DFT results

When AgTi3 in Pm-3m, cubic is calculated with MACE-MPA-0 (machine-learned potential), the enthalpy of formation is 0.09 eV per atom.
When LaSO in Cmce (+1.2% shear strain between [100] and [001]) is calculated with PET-MAD-S 1.6 (machine-learned potential), the energy relative to the unstrained structure is 0.257 meV/atom and the tangential stress is 0.335 GPa.